According to PW91, AlGa3O6 [Cm] has a CBM effective mass of 0.26 m₀.
At the PBE+D3 level, LaBiIn₂O₆ [P3̄m1] shows a CBM effective mass of 0.57 m₀.
In the lab, SiC (α, wurtzite, P63mc) at ambient pressure shows an electron mass of 0.6 m_e. At the PBE level, SiC [P3m1] (at 1.5 GPa) shows a CBM effective mass of 0.35 m₀.
According to r2SCAN, Mg2Hg3SeTe4 [Imm2] has a CBM effective mass of 0.07 m₀.
According to WC, ReO3-type AlF₃ (+2% biaxial strain in the (001) plane) has a CBM effective mass of 0.58 m₀.
At the TPSS level, B1 SrS (at 6 GPa) shows a CBM effective mass of 0.38 m₀.
At the PBE level, an isolated sheet of As₂Te₃ (+4.8% biaxial strain in its plane) shows a CBM effective mass of 0.11 m₀.
According to PBE+D3, RbPbI₂Br [P4/mmm] has a CBM effective mass of 0.14 m₀.
At the rev-vdW-DF2 level, GaAlO₃ [R3c] shows a CBM effective mass of 0.32 m₀.
At the GFN1-xTB (tight binding) level, W₂Mo₂Se₇Te [P3m1] (-1.5% biaxial strain in the (0001) plane) shows a CBM effective mass of 0.73 m₀.
According to PBEsol, Zn₃In₂GeO₈ [Cm] has a CBM effective mass of 0.19 m₀.
According to PBE, Ge₃Si₃N₈ [C2] (+1.2% uniaxial strain along [100]) has a CBM effective mass of 0.34 m₀.
According to PBEsol, BaSrHf₂O₆ [Fm3̄m] has a CBM effective mass of 0.46 m₀.
According to GLLB-SC, alpha-Cs3Sb2Cl9 [P321] (-2.25% biaxial strain in the (11-20) plane) has a CBM effective mass of 1.10 m₀.
According to PBE, an isolated sheet of WSeS has a CBM effective mass of 0.32 m₀.
At the r2SCAN level, Mg₄HfSnO₈ [C2/m] shows a CBM effective mass of 0.38 m₀.
According to PBEsol, Hf₂SnGeO₈ [Cmmm] (+1.5% biaxial strain in the (010) plane) has a CBM effective mass of 0.31 m₀.
At the rev-vdW-DF2 level, GaAl₂As₃ [Imm2] (+3% biaxial strain in the (001) plane) shows a CBM effective mass of 0.07 m₀.
At the PBEsol level, Mg₂HgTe₃ [I4̄m2] shows a CBM effective mass of 0.11 m₀.
At the LAK level, Cd₂TiSnO₆ [R3] (+2% biaxial strain in the (0001) plane) shows a CBM effective mass of 0.37 m₀.
According to r2SCAN+rVV10, Mo4S3Te5 [Cm] (remark: doubtful: the gap is so narrow that the bands may be inverted) has a CBM effective mass of 0.61 m₀.
At the LAK level, K₂Na₂H₄SeS₃ [Cm] (+6.75% shear strain between [100] and [010]) shows a CBM effective mass of 0.38 m₀.
At the PBEsol level, BaGaBO₃H₂ [P6₃/m] (on the lattice of BaGaBO3F2) shows a CBM effective mass of 0.66 m₀.
At the PBEsol level, SnGe₄Se₃Te₂ [R3m] (remark: doubtful: the gap is so narrow that the bands may be inverted) shows a CBM effective mass of 0.14 m₀.